Ga2SiO5 [P-1], temperature: 300, grain: 20, mass of: Ga, mass: 27.0 by Boltzmann equation in r2SCAN, with Ga's mass set to 27 => relative coherence contribution to the lattice thermal conductivity at room temperature (BTE, r2SCAN, one element's mass changed) 8.46 %, four-phonon contribution to the total scattering rate of heat-carrying phonons at room temperature with one element's mass modified (BTE, r2SCAN) 4.0 %, phonon MFP at 50% κL accumulation at room temperature from the r2SCAN BTE with the atomic mass of one element modified 56.1 nm, lattice thermal conductivity along the a axis at room temperature from the Boltzmann transport equation in r2SCAN with the atomic mass of one element changed 11.60 W/m-K, r2SCAN lattice thermal conductivity κ_lat in the b direction at room temperature from the Boltzmann transport equation with one element's mass altered 10.64 W/m-K, κph ∥ c (300 K, phonon BTE, DFT-r2SCAN, modified mass for one element) 11.72 W/m-K